Relaxed structures from a DFT study of randomly placed interstitial N atoms in Al3Zr (I4/mmm); D023 structure, 5.8 per 100 lattice sites

They can include metastable forms, forms that only their symmetry keeps from distorting, and reference structures, such as a clean host or a free molecule. Many lattices were held, and may come from another functional. Learned potentials proposed many of the starting structures, and made any amorphous part.

A periodic cell (156 Al, 12 N and 52 Zr atoms), relaxed in PBEsol with the lattice free:
220
Lattice="-7.9739 -11.9885 0.0012 11.979 -8.0044 0.0008 0 -0.0017 17.3659" pbc="T T T"
Al 6.001 -15.991 0.018
Al -3.988 -13.989 0.008
Al -1.988 -11.993 0.037
Al 2.008 -12.004 0.005
Al 5.997 -11.999 0.02
Al -3.975 -10 0.043
Al 0 -10.005 0.034
Al 7.975 -9.999 0.004
Al 2.003 -7.992 0.003
Al -3.984 -5.992 0.049
Al 0.01 -6.003 0.018
Al -2.001 -4.014 0.028
Al 2.005 -4.01 0.007
Al -1.999 -7.993 0.056
Zr 0.004 -15.977 1.983
Zr 3.995 -15.993 2.045
Zr -3.999 -11.991 2.045
Zr 0.008 -8.011 2.034
Zr 4.022 -8.025 2.027
Zr 0.015 -3.973 2.033
Zr 4.037 -4.009 2.042
Zr 0.001 -0.001 1.956
Al -1.997 -13.981 2.08
Al 2.025 -13.996 2.113
Al 5.992 -13.992 2.139
Zr 0.027 -12.037 2.065
Zr 4.003 -11.999 2.064
Zr 7.969 -11.971 2.059
Al -5.984 -9.988 2.091
Al 2.006 -10.008 2.102
Al 9.979 -10.005 2.078
Zr -4.013 -7.997 2.075
Zr 7.991 -8.002 2.054
Al 5.993 -6.021 2.074
Al 2.003 -17.993 2.173
Al 5.996 -9.996 2.155
Al -1.99 -10.006 2.346
Al -1.994 -5.981 2.346
Al 2.016 -6.011 2.323
Al 2.019 -2.019 2.261
N 0.018 -16.014 4.165
N 11.943 -7.997 4.167
Al 3.989 -17.998 4.335
Al 2.003 -15.991 4.333
Al -3.965 -14.017 4.311
Al 4.026 -13.996 4.34
Al 7.919 -14.005 4.328
Al -2.004 -12.066 4.313
Al 2.022 -12.026 4.327
Al -6 -11.919 4.343
Al -4.008 -9.964 4.325
Al 0.037 -10.044 4.325
Al 4.006 -10.001 4.332
Al 7.98 -9.987 4.349
Al 2 -8.087 4.303
Al -1.992 -7.98 4.336
Al 5.994 -8.016 4.348
Al 9.97 -7.996 4.333
Al 0.002 -5.982 4.324
Al 4.068 -6.011 4.299
Al 7.971 -6.011 4.33
Al 2.038 -4.013 4.322
Al -1.984 -3.898 4.31
Al 0.025 -1.982 4.347
Al 5.971 -16.012 4.353
Al -0.009 -13.97 4.366
Al 6.006 -11.981 4.35
N 2.059 -6.123 4.445
Al 5.964 -3.985 4.365
N 2.001 -17.984 4.488
N -1.967 -10.083 4.506
N -2.083 -5.874 4.457
N 2.013 -1.878 4.5
Al -0.017 -15.971 6.403
Al 4.004 -11.99 6.5
Al -3.996 -7.986 6.542
Al 11.974 -8.006 6.498
Al 4.012 -15.994 6.572
Zr -2.017 -13.962 6.632
Zr 2.019 -13.992 6.606
Zr 6.013 -13.993 6.622
Al -3.989 -11.981 6.642
Al 0.017 -12.002 6.568
Al 7.979 -11.982 6.57
Zr -5.965 -9.993 6.63
Zr 1.988 -9.984 6.603
Zr 5.996 -9.996 6.626
Zr 9.986 -10.021 6.625
Al 0.003 -7.991 6.575
Al 4.003 -8.012 6.554
Al 7.981 -8.012 6.58
Zr -1.984 -6 6.627
Zr 1.992 -5.986 6.619
Zr 5.976 -6.015 6.618
Al 0.003 -3.998 6.573
Al 4.006 -4.008 6.561
Zr 1.994 -17.994 6.699
Zr -1.994 -9.971 6.671
Zr 2.01 -2.029 6.685
Al 3.995 -17.998 8.706
Al 2.004 -15.994 8.672
Al 6.003 -15.988 8.695
Al -3.979 -13.996 8.737
Al 0.012 -14 8.655
Al 3.999 -13.988 8.651
Al 7.995 -13.987 8.727
Al -5.989 -11.99 8.72
Al -1.98 -11.994 8.737
Al 2.001 -11.99 8.657
Al 6 -11.993 8.689
Al -3.99 -9.986 8.74
Al 0.017 -9.992 8.713
Al 3.994 -9.987 8.674
Al 7.99 -10 8.7
Al -2.006 -7.977 8.735
Al 2.009 -7.989 8.697
Al 5.98 -7.991 8.689
Al 9.983 -8 8.711
Al 0.008 -5.994 8.724
Al 3.986 -6.007 8.707
Al 7.986 -5.999 8.71
Al -2 -3.999 8.719
Al 2.001 -4.021 8.732
Al 5.996 -4.013 8.673
Al -0.01 -2.004 8.707
Zr -1.957 -14.025 10.732
Zr 2.012 -14.007 10.683
Zr 5.959 -13.986 10.74
Zr -6.006 -9.991 10.727
Zr -1.986 -9.987 10.724
Zr 2.022 -9.984 10.729
Zr 5.975 -9.972 10.722
Zr 9.997 -9.976 10.736
Zr 5.99 -6.003 10.749
Zr 1.968 -2.033 10.732
Al 4.003 -19.987 10.833
Zr 2.01 -17.972 10.769
Al 0.009 -16.008 10.816
Al 4.01 -15.998 10.792
Al 4.003 -11.978 10.772
Al 0.006 -7.999 10.813
Al 3.996 -7.989 10.846
Al 7.99 -7.989 10.818
Zr -1.976 -5.991 10.757
Zr 1.997 -6.004 10.775
Al -0.008 -4.002 10.841
Al 3.994 -4.011 10.833
Al -3.988 -12.01 11.018
Al 0 -11.975 10.972
Al 7.982 -11.986 11.022
Al -3.996 -7.989 11.016
N 1.987 -13.978 12.869
Al 4.029 -17.985 13.021
Al 2.041 -16.013 13.028
Al 5.971 -16.009 13
Al -3.95 -14.1 13.009
Al -0.011 -13.974 13.023
Al 7.971 -13.988 13.022
Al -6.057 -11.99 13.007
Al -2.003 -12.005 13.003
Al 2.07 -11.976 13.022
Al 5.959 -11.986 12.992
Al -4.008 -10.04 13.007
Al -0.004 -9.955 13.002
Al 4.006 -9.969 13.03
Al 7.992 -9.902 12.99
Al -1.966 -7.978 13.01
Al 2.005 -8.02 13.037
Al 5.977 -7.993 13.023
Al 10.018 -7.995 13.021
Al 0.001 -6.013 13.038
Al 3.982 -5.984 13.024
Al 7.988 -6.014 13.004
Al -1.961 -4.018 13.014
Al 1.963 -3.997 13.03
Al 6.017 -4.027 13.02
Al -0.009 -2.008 13.031
Al 4.047 -14.011 13.05
N -4.094 -12.146 13.116
N 0.1 -11.945 13.145
N 8.013 -11.873 13.152
N -3.964 -8.036 13.155
Al 2.036 -14.01 15.059
Al 2.019 -18.001 15.179
Al -1.975 -14.004 15.22
Al 5.999 -13.994 15.247
Al -5.976 -10.007 15.219
Al -1.992 -10.004 15.245
Al 5.981 -9.977 15.223
Al 9.996 -9.994 15.232
Al -1.989 -6.006 15.236
Al 1.986 -6.003 15.191
Al 5.989 -6.006 15.186
Al 1.975 -2.031 15.215
Zr 0.016 -16.008 15.282
Zr 4.041 -16.01 15.294
Zr -7.957 -11.995 15.286
Zr -3.97 -11.989 15.294
Zr -0.006 -11.985 15.34
Zr 4.021 -11.978 15.295
Zr 7.99 -12.015 15.319
Al 2.013 -9.984 15.265
Zr -3.98 -7.999 15.331
Zr -0.018 -8.014 15.306
Zr 3.987 -7.987 15.3
Zr 7.99 -8.014 15.281
Zr -0.024 -4.017 15.306
Zr 3.99 -3.997 15.296
Al 4.002 -17.993 17.33
Al 2.015 -15.988 17.32
Al 0.024 -13.992 17.333
Al 3.995 -13.991 17.347
Al -5.966 -11.996 17.342
Al 5.998 -8.005 17.347
Al 9.973 -8.002 17.326
Al 7.995 -6.014 17.325
Al 5.996 -4.01 17.313
Al 0.015 -2.01 17.329
Al 4.011 -10.003 17.361
Al 3.988 -6.005 17.358

A periodic cell (156 Al, 12 N and 52 Zr atoms), relaxed in PBEsol with the lattice free:
220
Lattice="9.9965 1.9938 8.6837 1.9906 13.9851 -8.68 -9.995 9.993 8.6763" pbc="T T T"
Zr 1.969 13.975 -6.611
Al 0.003 15.985 -6.491
Al 1.97 11.954 -4.354
Al 2.023 15.986 -4.351
N -2.047 18.06 -4.448
Al 0 9.984 -4.343
Al 0.073 13.998 -4.319
Al 3.969 13.973 -4.348
Al -1.996 15.979 -4.305
Al -1.991 13.977 -2.328
Al -1.999 18.004 -2.32
Al 2.003 9.972 -2.187
Al 1.996 13.974 -2.156
Al 5.975 13.973 -2.153
Al 1.978 6.012 -2.15
Zr -0.006 7.994 -2.063
Zr 3.985 11.979 -2.091
Zr 0.028 15.991 -2.06
Zr 3.989 15.971 -2.084
Al 2.003 17.994 -2.122
Zr 0.026 11.948 -2.036
Zr 7.989 15.968 -1.988
Zr -4.024 20.011 -2.028
Al -1.988 16.004 -0.051
Al -0.014 2.004 0.002
Al 1.974 3.993 -0.006
Al -0.01 5.986 -0.003
Al 3.989 6.008 -0.011
Al -2.008 7.987 0.006
Al 1.999 8.001 -0.01
Al 5.987 8.003 -0.01
Al 0.016 9.987 0.007
Al 3.982 9.992 -0.033
Al -1.99 11.976 -0.035
Al 1.999 11.973 -0.022
Al 5.987 11.982 -0.034
Al -4.007 13.991 -0.046
Al 0.008 13.983 -0.039
Al 3.992 13.992 -0.039
Al 7.978 13.972 0.02
Al 2.013 15.987 -0.025
Al 5.977 15.984 -0.005
Al 9.986 15.986 0.02
Al -3.992 18 -0.005
Al 0.001 17.99 -0.027
Al 4 17.972 -0.009
Al -6.008 20.002 0.008
Al -2.001 19.98 0.001
Al 1.999 19.984 0.023
Al -4.016 21.983 0.009
Zr 3.983 3.988 1.974
Zr -0.012 7.984 2.047
Zr 3.989 7.99 2.034
Zr -4.005 11.969 1.986
Zr 3.994 11.999 2.01
Al -2.004 13.991 2.039
Zr -3.975 15.988 2.035
Zr 0.015 15.997 2.033
Al 1.978 1.984 2.127
Zr -0.004 4.002 2.087
Al 1.985 6.002 2.11
Zr -3.998 7.995 2.1
Al -1.989 9.986 2.119
Al 5.994 9.977 2.091
Zr -0.01 12.017 2.073
Zr 7.97 11.987 2.075
Al 1.997 13.986 2.13
Al 5.988 13.981 2.135
Al 9.999 13.952 2.132
Zr 3.997 15.973 2.083
Zr 7.981 15.994 2.086
Al -5.997 17.986 2.121
Al -2.015 18.002 2.133
Al 1.995 17.991 2.143
Zr -8.003 19.972 2.058
Zr -4.008 19.987 2.06
Zr -0.009 19.968 2.079
Zr 4.013 19.964 2.096
Al -2.01 21.975 2.139
Al -1.991 6.008 2.159
Al 5.994 6.015 2.198
Al 5.999 17.974 2.154
Al -6.016 21.974 2.175
Al 1.976 9.978 2.27
Al -6.025 14.012 2.265
N 4.031 3.98 4.172
N 4.004 11.92 4.212
N -3.992 12.05 4.176
N -0.135 15.962 4.203
Al 3.998 1.989 4.331
Al -0.007 6.025 4.342
Al 3.99 5.987 4.334
Al 7.999 5.994 4.324
Al -1.964 7.988 4.346
Al 2 7.952 4.308
Al 6.006 7.999 4.292
Al 10.005 8.006 4.334
Al 4.019 9.934 4.342
Al -0.017 9.992 4.315
Al 7.991 9.961 4.339
Al -6.021 11.964 4.334
Al 1.994 11.981 4.345
Al -4.005 14.021 4.322
N 8.097 15.812 4.263
Al -5.995 16.022 4.295
N 4.02 16.116 4.267
Al -8.012 17.972 4.323
Al -3.99 18.003 4.329
Al -6.009 19.957 4.319
Al -2.016 19.998 4.328
Al -4.028 21.994 4.332
Al -2.013 23.951 4.302
Al -1.967 4 4.377
Al 1.981 4.022 4.365
Al 5.995 3.995 4.351
Al -3.995 6.082 4.392
Al -6.018 8.008 4.356
Al -3.967 9.963 4.37
Al -1.97 11.972 4.372
Al 6.012 11.952 4.359
Al -0.012 13.945 4.37
Al 7.977 13.864 4.376
Al 4.016 13.993 4.364
Al -2.098 15.987 4.362
Al 1.987 15.988 4.357
Al 6.023 15.986 4.375
Al 0.014 18.01 4.364
Al 3.983 18.078 4.384
Al 1.997 19.991 4.357
Al 5.952 20.002 4.396
Al -0.004 21.987 4.356
Al 3.998 21.989 4.372
N 5.976 5.963 4.494
N 2.028 9.967 4.515
N -6.006 13.977 4.467
Al -0.012 15.989 6.344
Al -3.984 11.96 6.377
Al 4.016 11.985 6.394
Al 3.996 15.989 6.359
Al 3.98 3.994 6.451
Al 8.021 3.992 6.454
Al 8.01 7.989 6.547
Al -4.013 19.989 6.499
Al -0.016 19.997 6.536
Zr -1.976 6.014 6.64
Zr 2.007 6.021 6.623
Zr 10.01 6.001 6.605
Al -3.992 7.997 6.579
Al 0 7.978 6.572
Al 4.003 7.99 6.624
Zr -6.006 9.991 6.618
Zr -1.965 9.971 6.627
Zr 6.003 9.95 6.62
Al -8.014 11.974 6.563
Al -0.004 11.987 6.598
Al 7.996 11.969 6.573
Zr -2.026 13.98 6.634
Zr 1.991 13.963 6.633
Al -3.996 15.997 6.554
Zr -6 17.97 6.594
Zr -2.023 18.012 6.625
Zr 1.981 18.015 6.649
Al 3.992 19.989 6.597
Zr -2.011 21.996 6.601
Zr 1.993 21.978 6.629
Al 0.001 23.959 6.558
Zr 6.007 5.993 6.703
Zr 1.99 9.971 6.697
Zr -6.019 13.997 6.652
Zr 6.003 13.961 6.654
Zr 5.999 18.002 6.667
Al -4.003 13.982 8.644
Al 0.002 13.993 8.641
Al 3.988 13.974 8.645
Al -2.002 15.998 8.639
Al 6.005 3.987 8.707
Al 3.994 5.98 8.701
Al 8.009 5.986 8.696
Al -1.989 7.989 8.697
Al 1.995 7.98 8.737
Al 6.013 7.998 8.713
Al -8.002 9.983 8.682
Al -4.002 9.994 8.681
Al 0 9.972 8.725
Al 4.011 9.984 8.723
Al -5.996 11.969 8.664
Al -2.012 11.97 8.65
Al 2.004 11.978 8.709
Al 5.986 11.959 8.657
Al 1.996 15.986 8.659
Al -0.013 17.995 8.662
Al 3.991 17.977 8.682
Al -2.006 19.994 8.668
Al 1.98 19.994 8.684
Al -0.014 21.974 8.68
Al 1.993 23.967 8.688
Zr -1.989 13.989 10.644
Zr -6.02 9.989 10.736
Zr -1.991 9.979 10.742
Zr 1.981 13.975 10.729
Zr -1.989 17.987 10.722
Zr 1.978 18.003 10.714
Zr 6.007 5.985 10.751
Al 3.99 8.009 10.846
Zr 1.994 9.986 10.777
Al 0.006 11.974 10.808
Al 3.983 11.976 10.837
Al 0.009 15.995 10.781
Al -0.013 19.987 10.834
Al 0.005 7.98 10.886
Al -4.001 11.959 10.905
N -2.04 13.997 12.85
Al -0.005 9.978 13.034
Al -1.991 11.999 13.013
Al 1.963 11.97 13.026
Al 0.026 13.988 13.048
Al 1.95 15.994 12.975
N -3.986 12.015 13.161
Al 1.993 9.994 15.218
Zr -0.008 11.968 15.311

A periodic cell (156 Al, 12 N and 52 Zr atoms), relaxed in PBEsol with the lattice free:
220
Lattice="-11.9943 4.0022 0.001 -3.9845 -15.9682 -0.0012 -0.0009 0.0015 17.359" pbc="T T T"
Al -3.985 -13.973 0.023
Al -13.983 -11.978 0.038
Al -9.967 -11.975 0.001
Al -5.982 -11.974 0.006
Al -11.968 -9.972 0.011
Al -7.985 -9.972 0.015
Al -13.978 -7.975 0.022
Al -9.983 -7.97 0
Al -1.995 -7.983 0.022
Al -11.978 -5.989 0.038
Al -9.98 -3.998 0.024
Al -5.989 -4 -0.001
Al -1.992 -3.987 0.014
Al -11.987 -1.979 0.04
Al -7.976 -1.997 0.048
Al -3.996 -1.993 0.019
Al -9.996 0.027 0.049
Al -5.975 0.007 0.036
Al -1.996 0.002 0.039
Al -11.986 2.01 0.038
Al -7.979 2.013 0.035
Zr -3.999 -11.972 2.038
Zr -4.006 -7.98 2.021
Zr -3.998 -15.944 2.083
Zr -11.944 -11.957 2.054
Zr -7.961 -11.972 2.069
Al -13.963 -9.982 2.118
Al -5.989 -9.973 2.144
Zr -11.966 -7.99 2.067
Zr -7.966 -7.973 2.061
Al -6.001 -5.97 2.145
Al -1.99 -5.98 2.128
Zr -11.983 -3.97 2.066
Zr -7.992 -3.987 2.062
Zr -3.992 -4.007 2.062
Zr -12.005 0.003 2.066
Zr -7.971 0 2.063
Zr -3.996 -0.009 2.076
Al -9.964 -13.966 2.152
Al -6.001 -13.982 2.158
Al -9.959 -9.973 2.164
Al -9.978 -5.984 2.153
Al -9.988 -1.984 2.151
Al -5.988 -2.003 2.178
Al -1.998 -1.998 2.157
Al -13.955 -5.979 2.258
Al -9.987 2.012 2.347
N -3.955 -12.017 4.229
N -3.962 -7.936 4.228
Al -8.003 -13.983 4.334
Al -9.962 -11.956 4.338
Al -13.966 -11.912 4.309
Al -11.953 -9.985 4.341
Al -7.968 -9.974 4.329
Al -4.025 -9.979 4.342
Al -13.954 -7.986 4.344
Al -9.983 -7.987 4.34
Al -11.971 -5.989 4.313
Al -8.015 -5.963 4.317
Al -13.97 -3.984 4.333
Al -6.013 -3.993 4.328
Al -1.972 -4.021 4.332
Al -10.016 -3.948 4.334
Al -12.001 -1.962 4.344
Al -7.979 -1.981 4.339
Al -3.977 -2.02 4.337
Al -9.986 -0.028 4.314
Al -5.993 -0.018 4.338
Al -2.021 0.013 4.346
Al -12.031 2.035 4.328
Al -7.954 2.005 4.312
Al -3.99 -14.03 4.376
Al -6.013 -11.973 4.372
Al -6.016 -7.976 4.357
Al -4.007 -5.934 4.358
N -14.044 -5.974 4.494
N -10.005 1.999 4.477
Al -4.013 -11.999 6.391
Al -4.019 -7.961 6.394
Al -11.963 -11.96 6.527
Al -7.994 -11.979 6.53
Al -11.98 -7.988 6.547
Al -8 -7.97 6.506
Al -11.981 -3.967 6.528
Al -8.01 -3.973 6.49
Al -3.993 -3.99 6.513
Al -12.001 0.003 6.546
Al -7.977 -0.006 6.513
Al -4.007 -0.008 6.503
Al -4.001 -15.954 6.562
Zr -6.016 -13.99 6.641
Zr -13.969 -9.997 6.628
Zr -9.979 -9.972 6.605
Zr -6.01 -9.98 6.636
Zr -10.008 -5.971 6.575
Zr -6.027 -5.957 6.598
Zr -1.981 -5.983 6.628
Zr -9.992 -1.967 6.603
Zr -5.993 -1.997 6.602
Zr -1.983 -1.998 6.608
Zr -9.992 2.011 6.639
Zr -6.013 1.997 6.576
Zr -13.96 -5.984 6.694
Al -8.007 -13.972 8.648
Al -9.989 -11.976 8.648
Al -9.983 -7.968 8.646
Al -6.004 -7.963 8.631
Al -8.005 -5.982 8.625
Al -4.009 -5.979 8.63
Al -9.995 -3.991 8.648
Al -6 -3.986 8.64
Al -6.005 0.005 8.644
Al -3.989 -13.972 8.693
Al -13.985 -11.967 8.687
Al -5.991 -11.974 8.675
Al -11.977 -9.976 8.673
Al -8.005 -9.966 8.675
Al -4.003 -9.983 8.678
Al -13.994 -7.985 8.697
Al -11.97 -5.976 8.682
Al -13.983 -3.972 8.691
Al -2.01 -3.985 8.66
Al -11.989 -1.991 8.673
Al -7.993 -1.986 8.673
Al -4.007 -1.991 8.659
Al -9.985 0.001 8.671
Al -2.008 -0.004 8.681
Al -11.999 2.01 8.684
Al -7.98 1.997 8.651
Zr -9.988 -13.96 10.7
Zr -6.026 -13.958 10.722
Zr -13.978 -9.989 10.731
Zr -6.005 -9.934 10.714
Al -3.987 -7.979 10.745
Zr -13.974 -5.975 10.7
Zr -9.973 -5.989 10.706
Zr -6.011 -5.976 10.708
Zr -2.03 -5.967 10.717
Zr -10.003 -1.99 10.724
Zr -5.984 -2.013 10.741
Zr -2.014 -2.013 10.715
Zr -9.979 1.995 10.68
Al -11.98 -11.968 10.809
Al -7.984 -11.95 10.787
Zr -9.989 -9.977 10.755
Al -11.993 -7.987 10.766
Al -7.998 -7.981 10.809
Al -8.002 -3.979 10.78
Al -3.995 -3.979 10.785
Al -12.008 0.003 10.765
Al -3.996 -0.011 10.769
Al -7.988 -0.028 10.889
Al -3.996 -11.966 11.014
Al -12.014 -3.96 10.961
Al -0.035 0.006 10.982
N -10.085 -5.993 12.892
N -5.913 -5.977 12.873
N -10.016 1.976 12.885
N -5.954 1.954 12.899
Al -4.022 -13.978 13.008
Al -13.988 -11.973 13.028
Al -9.978 -11.946 13.043
Al -6.016 -11.94 12.987
Al -11.994 -9.981 13.011
Al -7.968 -9.943 13.011
Al -3.967 -9.888 12.979
Al -13.956 -8.03 12.987
Al -9.987 -8.009 13.041
Al -5.981 -8.003 13.033
Al -2.017 -7.956 12.974
Al -12.043 -6.004 13.012
Al -8.001 -5.983 13.027
Al -3.926 -5.997 13.04
Al -9.986 -3.984 13.025
Al -2.012 -3.984 13.015
Al -6.011 -3.946 13.043
Al -7.992 -2.01 12.98
Al -3.963 -2.008 13.028
Al -12.022 -1.945 12.992
Al -9.971 -0.014 13.025
Al -5.987 -0.036 13.021
Al -2.047 0.01 12.987
Al -12.01 1.945 13.022
Al -7.984 2.017 13.029
Al -7.933 -13.958 13.051
N -3.972 -11.859 13.15
N -12.011 3.904 13.147
N -11.994 -4.003 13.183
N -7.986 0.042 13.209
Al -5.981 -5.979 15.021
Al -9.947 -13.948 15.082
Al -9.98 -5.999 15.069
Al -9.993 2 15.13
Al -6.001 -13.967 15.229
Al -13.984 -9.982 15.24
Al -9.989 -9.969 15.249
Al -5.979 -9.952 15.248
Zr -4.001 -15.949 15.336
Zr -11.989 -11.963 15.32
Zr -3.988 -11.989 15.307
Zr -7.952 -11.942 15.307
Zr -12.02 -7.985 15.309
Zr -7.984 -7.989 15.319
Zr -3.954 -8 15.28
Al -13.975 -5.979 15.295
Al -1.999 -5.972 15.255
Zr -8.003 -3.955 15.306
Zr -3.976 -3.975 15.319
Al -9.991 -1.985 15.302
Al -5.974 -2 15.27
Al -1.993 -2.01 15.269
Zr -11.984 -0.004 15.308
Zr -3.971 -0.017 15.306
Zr -11.995 -3.963 15.366
Zr -7.98 -0.01 15.4
Al -3.99 -9.976 17.35
Al -5.981 -7.968 17.328
Al -7.988 -5.981 17.34
Al -3.994 -5.989 17.334
Al -7.982 -13.969 17.353
